{"formula": "the gas-phase dissociation Zn(Me-amd)2⁺ → Zn(Me-amd)⁺ + Me-amd", "case": "Me-amd: N,N'-dimethylacetamidinato", "xc": "ωB97M-V//ωB97X-D3(BJ)", "remark": "not checked against measurements", "ΔE of dissociation at 0 K [eV]": 3.30}
{"formula": "gas-phase dissociation ZrCl3(OPh)⁻ → ZrCl2(OPh)⁻ + Cl", "xc": "ωB97M-V//ωB97X-D3(BJ)", "remark": "not checked against measurements", "ΔE of dissociation at 0 K [eV]": 5.10}
{"formula": "gas-phase dissociation Zr(OEt)⁺ → Zr + OEt⁺ (rearranged)", "xc": "ωB97M-V//ωB97X-D3(BJ)", "remark": "not checked against measurements; an atom's spin-orbit lowering may be too small", "ΔE of dissociation at 0 K [eV]": 5.05}
{"formula": "the gas-phase dissociation MoCl2Br⁻ → MoClBr + Cl⁻", "xc": "ωB97M-V//ωB97X-D3(BJ)", "remark": "not checked against measurements", "ΔE of dissociation at 0 K [eV]": 2.94}
{"formula": "the gas-phase dissociation SnOF⁻ → SnF⁻ + O", "xc": "ωB97M-V//ωB97X-D3(BJ)", "remark": "not checked against measurements", "ΔE of dissociation at 0 K [eV]": 5.35}
{"formula": "the gas-phase dissociation GeH2(CF3)⁻ → GeH(CF3) + H⁻", "xc": "ωB97M-V//ωB97X-D3(BJ)", "remark": "not checked against measurements", "ΔE of dissociation at 0 K [eV]": 3.93}
{"formula": "gas-phase cleavage of AlH(NH2)2⁺ into AlH(NH2) and NH2 with charge retention on NH2", "xc": "ωB97M-V//ωB97X-D3(BJ)", "remark": "not checked against measurements", "ΔE of dissociation at 0 K [eV]": 6.60}
{"formula": "Te(SiH3)⁻ + SiH3 dissociation channel of gas-phase Te(SiH3)2⁻", "xc": "ωB97M-V//ωB97X-D3(BJ)", "remark": "not checked against measurements", "ΔE of dissociation at 0 K [eV]": 0.60}
{"formula": "gas-phase dissociation AlMeBr2⁻ → AlBr2 + CH3⁻", "xc": "ωB97M-V//ωB97X-D3(BJ)", "remark": "not checked against measurements", "ΔE of dissociation at 0 K [eV]": 4.40}
{"formula": "anion dissociation (CFCl2I⁻ → CFCl2⁻ + I, gas phase)", "xc": "ωB97M-V//ωB97X-D3(BJ)", "remark": "not checked against measurements", "ΔE of dissociation at 0 K [eV]": 1.32}
{"formula": "gas-phase dissociation Ta(NtBu)Br2⁻ → TaBr2 + NtBu⁻", "xc": "ωB97M-V//ωB97X-D3(BJ)", "remark": "not checked against measurements; a ground state's spin is unsure; spin-contaminated", "ΔE of dissociation at 0 K [eV]": 7.45}
{"formula": "gas-phase dissociation SiF(OMe)3⁺ → SiF(OMe)2⁺ + OCH3", "xc": "ωB97M-V//ωB97X-D3(BJ)", "remark": "not checked against measurements", "ΔE of dissociation at 0 K [eV]": 2.10}
{"formula": "gas-phase cleavage of CoI(CO)2⁺ into CoI(CO) and CO with charge retention on CO", "xc": "ωB97M-V//ωB97X-D3(BJ)", "remark": "not checked against measurements; a ground state's spin is unsure", "ΔE of dissociation at 0 K [eV]": 6.67}
{"formula": "the gas-phase dissociation In(NHMe)⁻ → In⁻ + NHMe", "xc": "ωB97M-V//ωB97X-D3(BJ)", "remark": "not checked against measurements; an atom's spin-orbit lowering may be too small; more diffuse functions might bind the anion more", "ΔE of dissociation at 0 K [eV]": 2.49}
{"formula": "gas-phase unimolecular decomposition of the SnFI3 cation to SnFI2 + I⁺", "xc": "ωB97M-V//ωB97X-D3(BJ)", "remark": "not checked against measurements", "ΔE of dissociation at 0 K [eV]": 2.99}
{"formula": "gas-phase dissociation Hf(OtBu)3⁺ → Hf(OtBu)2 + OtBu⁺ (rearranged)", "xc": "ωB97M-V//ωB97X-D3(BJ)", "remark": "not checked against measurements", "ΔE of dissociation at 0 K [eV]": 5.12}
{"formula": "gas-phase dissociation InCl3(AsH3)⁺ (in loosely held pieces) → InCl3⁺ + AsH3", "xc": "ωB97M-V//ωB97X-D3(BJ)", "remark": "not checked against measurements; DFT may falsely share the charge between the ion's pieces", "ΔE of dissociation at 0 K [eV]": 2.05}
{"formula": "gas-phase dissociation InBr3(OMe2)⁺ → InBr3 + Me2O⁺", "xc": "ωB97M-V//ωB97X-D3(BJ)", "remark": "not checked against measurements", "ΔE of dissociation at 0 K [eV]": 1.29}
{"formula": "gas-phase dissociation AsCl2(OEt)⁻ → AsCl(OEt) + Cl⁻", "xc": "ωB97M-V//ωB97X-D3(BJ)", "remark": "not checked against measurements", "ΔE of dissociation at 0 K [eV]": 1.16}
{"formula": "gas-phase dissociation BCl2(OPh)⁻ → BCl(OPh) + Cl⁻", "xc": "ωB97M-V//ωB97X-D3(BJ)", "remark": "not checked against measurements", "ΔE of dissociation at 0 K [eV]": 1.67}
{"formula": "breakup of the loosely bound anionic complex CHClBrI⁻ into free H⁻ and neutral CClBrI in vacuum", "xc": "ωB97M-V//ωB97X-D3(BJ)", "remark": "not checked against measurements", "ΔE of dissociation at 0 K [eV]": 4.67}
{"formula": "the gas-phase dissociation SnH3(SiH3)⁻ → SnH3⁻ + SiH3", "xc": "ωB97M-V//ωB97X-D3(BJ)", "remark": "not checked against measurements; the ion is at best metastable", "ΔE of dissociation at 0 K [eV]": 0.94}
{"formula": "gas-phase dissociation AlH(NHMe)⁻ → Al(NHMe) + H⁻", "xc": "ωB97M-V//ωB97X-D3(BJ)", "remark": "not checked against measurements", "ΔE of dissociation at 0 K [eV]": 1.96}
{"formula": "gas-phase dissociation ZrF(NMe2)2⁺ → ZrF(NMe2) + NMe2⁺", "xc": "ωB97M-V//ωB97X-D3(BJ)", "remark": "not checked against measurements; a ground state's spin is unsure; the ion is taken intact, though it has a lower isomer", "ΔE of dissociation at 0 K [eV]": 7.06}
{"formula": "unimolecular decomposition MoHF5⁻ → F⁻ + MoHF4 in vacuum", "xc": "ωB97M-V//ωB97X-D3(BJ)", "remark": "not checked against measurements", "ΔE of dissociation at 0 K [eV]": 3.77}
{"formula": "the gas-phase dissociation SiH2(NH2)⁺ → SiH2 + NH2⁺", "xc": "ωB97M-V//ωB97X-D3(BJ)", "remark": "not checked against measurements", "ΔE of dissociation at 0 K [eV]": 7.88}
{"formula": "dissociation of Te(SiH3)⁺ into Te and SiH3⁺ in the gas phase", "xc": "ωB97M-V//ωB97X-D3(BJ)", "remark": "not checked against measurements", "ΔE of dissociation at 0 K [eV]": 2.13}
{"formula": "unimolecular decomposition SnH2(OH)2⁻ → H⁻ + SnH(OH)2 in vacuum", "xc": "ωB97M-V//ωB97X-D3(BJ)", "remark": "not checked against measurements", "ΔE of dissociation at 0 K [eV]": 2.50}
{"formula": "gas-phase unimolecular decomposition of the CrCl3 cation to CrCl2 + Cl⁺", "xc": "ωB97M-V//ωB97X-D3(BJ)", "remark": "not checked against measurements; unsure, as CCSD(T) disagrees", "ΔE of dissociation at 0 K [eV]": 5.36}
{"formula": "gas-phase dissociation HfCpMe⁺ → HfMe⁺ + Cp", "xc": "ωB97M-V//ωB97X-D3(BJ)", "remark": "not checked against measurements; spin-contaminated", "ΔE of dissociation at 0 K [eV]": 4.64}
{"formula": "gas-phase unimolecular decomposition of the AlH(NCO) cation to the AlH cation and neutral NCO", "xc": "ωB97M-V//ωB97X-D3(BJ)", "remark": "not checked against measurements", "ΔE of dissociation at 0 K [eV]": 4.69}
{"formula": "gas-phase unimolecular decomposition of the Ni(OAc)2 cation to the Ni(OAc) cation and neutral OAc", "xc": "ωB97M-V//ωB97X-D3(BJ)", "remark": "not checked against measurements", "ΔE of dissociation at 0 K [eV]": 3.09}